DFT results

## hydroxylated α-Al2O3(0001), with 15.3 bridging OH per nm², band of the antisymmetric Mo-F stretch of F bonded to Mo (mixed with the Mo-O stretch of OH bonded to Mo; bend of OH bonded to two Al; the higher in wavenumber of 2 such; one mode per cell) at the reacting site after the step O-MoF5* + H2O → O-MoF4(OH)* + HF (earlier: MoF6 binds at O-H and loses F as HF), 1.4 nm² cell
rev-vdW-DF2 results
remark: such values missed their lab check in r2SCAN+rVV10; the product may have lower forms; less sure, as it couples to atoms that were held
harmonic wavenumber: 651 cm-1

## alpha-AlF3 (space group R-3c), interstitial Ni
DFT (r2SCAN) results
Bader charge of the Ni atom (defect charge +2): 1.49 e
Bader charge of the Ni atom (defect charge +1): 0.84 e
Bader charge of the Ni atom (defect charge 0): 0.17 e
Bader charge of the Ni atom (defect charge -1): -0.59 e
Bader charge of the Ni atom (defect charge -2): -1.14 e

## α-quartz SiO2(0001) with 9.7 geminal silanols per nm², ordered monolayer of the aminosilane C22H49NSi (O-H* + R-SiMe2(NMe2) → O-SiMe2R* + HNMe2, R = octadecyl)
optB88-vdW on rev-vdW-DF2 geometries results
remark: this kind of calculation missed its lab check
packing density with the lowest energy per molecule (out of 1.95, 2.44 and 3.25): 1.95 molecules/nm²

## intermediate of the gas-phase ligand exchange Al(N(CH3)2)3 + BH3 → AlH(N(CH3)2)2 + BH2N(CH3)2, singlet, with both the reactant and the product bonds
ωB97X-D3(BJ) results
B-N distance (bond that the reaction forms): 1.61 Å
B-N Mayer bond order (bond that the reaction forms): 0.65